Simulation summary

According to GGA-PBEsol, orthorhombic Cs₂Mg₂Zn₆As₅P [Fmm2] has an enthalpy of mixing ΔH_mix from the Pmm2 end members CsMgZn₃As₃ and CsMgZn₃P₃ of -1.153 meV atom⁻¹.